α-CsSO2F
functional: diffusion Monte Carlo on cohesion (with LDA's fixed nodes)
E_coh (DMC): 3.88 eV atom⁻¹

Ba2B2O5 (space group P2_1/c, No. 14)
functional: diffusion Monte Carlo on cohesion (with LDA's fixed nodes)
E_coh (DMC): 6.29 eV atom⁻¹